Q: What does r2SCAN meta-GGA give for MgIr4 (space group I4/m)?
A: The mean Bader basin volume (Mg) is 4.6 Å³ and the mean Bader basin volume (Ir) is 16.9 Å³.

Q: What does r2SCAN meta-GGA give for Sr2Cu4AlSi3 (space group P-4m2, no. 115)?
A: The states at the Fermi level per eV per atom of its element (Sr 4d) is 0.44, the states at the Fermi level per eV per atom of its element (Cu 3d) is 0.14, the states at the Fermi level per eV per atom of its element (Al 3p) is 0.42 and the states at the Fermi level per eV per atom of its element (Si 3p) is 0.53.